Simulation summary

α-cristobalite SiO₂(101) slab with single (Q3) silanols at a coverage of 4.9 nm⁻², Si atom (in C3H10NOSi; bonded to O, N and C, and to O of the surface) of the adsorbed product of the step O-SiMe2(NMe2)* + H2O → O-SiMe(NMe2)(OH)* + CH4 (earlier: SiMe2(NMe2)2 binds at O-H and loses NMe2 as HNMe2), coverage 0.61 × 10¹⁴ cm⁻²; HSE06 ΔSCF on r2SCAN+rVV10 geometries (remark: not checked against measurements; the product may have lower forms); Si 2p3/2 CLS w.r.t. Si coordinated to 2 N and 2 C in the free Me2Si(NMe2)2 molecule: 1.55 eV